First-principles data

According to RPBE, Ca3 Mg1 Se4 (Pm-3m, cubic) (compare: mixture) has a volume in RPBE of 26.21 Å³ per atom and a formation energy in RPBE of -1.715 eV per atom. According to r²SCAN, the (100) surface of ZnRh4O8 (Imm2) has a surface energy of 1.04 J/m². At the r²SCAN level, Mg3In2AlP3Se2S (Pmn21) shows a density of 3.46 g/cm³, an energy above competing phases of 66 meV/atom and a cohesive energy of 3.60 eV/atom. According to PBEsol, Sc5Ta6N12 (R-3m) has a bulk modulus of 295 GPa.